DFT results

ωB97M-V//ωB97X-D3(BJ) run on gaseous MoCl2Br, name: bromodichloromolybdenum finished: ΔE_relax (cation, neutral geometry → cation geometry) = -0.23 eV, E(anion, optimized) − E(anion, neutral geometry) = -0.71 eV
ωB97M-V//ωB97X-D3(BJ) run on gaseous Rh(PF3)2, name: bis(trifluorophosphine)rhodium (remark: spin-contaminated) finished: ΔE_relax (cation, neutral geometry → cation geometry) = -0.69 eV
ωB97M-V//ωB97X-D3(BJ) run on gaseous CF3CH=CHF, name: (E)-1,3,3,3-tetrafluoropropene finished: ΔE_relax (cation, neutral geometry → cation geometry) = -0.42 eV
ωB97M-V//ωB97X-D3(BJ) run on gaseous CH2Cl2, name: dichloromethane finished: ΔE_relax (cation, neutral geometry → cation geometry) = -0.36 eV
ωB97M-V//ωB97X-D3(BJ) run on gaseous B(PH3), name: (phosphine)boron (remark: a ground state's spin is unsure) finished: ΔE_relax (cation, neutral geometry → cation geometry) = -0.29 eV, E(anion, optimized) − E(anion, neutral geometry) = -0.32 eV